Simulation summary

compound	symmetry	case	functional	result
rhombohedral palladium gold bismuth antimonide Pd$_3$AuBi$_6$Sb$_2$	#148	Ag-for-Au substitution ($\mathrm{Ag_{Au}}$), 1 in 4	optB88-vdW	density of states within about 0.4 eV of the Fermi energy 0.441 states/eV per atom
Ga7AlN6As2	P3m1	Zn substituting for Ga (site 4 of 7), 1 in 21	HISS	density of states within about 0.4 eV of the Fermi energy 0.053 states/eV per atom
tetragonal intermetallic MnV$_2$Co$_4$Ga	#107	-	DFT-r2SCAN	density of states within about 0.4 eV of the Fermi energy 0.467 states/eV per atom; electron spin polarization in an energy window around E$_F$ 81.28 %; largest local magnetic moment (spin contribution) 3.357 Bohr magnetons; energy relative to the composition-weighted average of Mn$_3$Co$_4$Ga and V$_3$Co$_4$Ga in their I4/mmm forms -38.15 meV/atom
hexagonal intermetallic LaNi$_3$Cu$_2$	#191	neutral native La interstitial ($\mathrm{La_{i}}$), 36-atom cell	r²SCAN+SOC	density of states within about 0.4 eV of the Fermi energy 0.551 states/eV per atom
monoclinic intermetallic Mn$_2$Fe$_3$PtNi$_2$	#6	-	DFT-r2SCAN	density of states within about 0.4 eV of the Fermi energy 0.623 states/eV per atom; electron spin polarization in an energy window around E$_F$ -48.87 %; largest local magnetic moment (spin contribution) 3.731 Bohr magnetons
hexagonal intermetallic SrAu$_3$Ag$_2$	#191	neutral Ag-on-Au antisite ($\mathrm{Ag_{Au}}$), 36-atom cell	r²SCAN+SOC	density of states within about 0.4 eV of the Fermi energy 0.372 states/eV per atom
La2Au7Al3	P2/m	Pb substituting for Al (next to 2 Al and 6 Au), 1 in 6	DFT (LDA)	density of states within about 0.4 eV of the Fermi energy 0.444 states/eV per atom
monoclinic ordered Mg$_{0.5}$Zn$_{1.5}$Rh	#11	-	AM05	density of states within about 0.4 eV of the Fermi energy 0.385 states/eV per atom